Calculations on FeMo$_2$Mn (#216) with DFT-PBEsol yield a ΔE$_f$ of 0.13 eV/atom.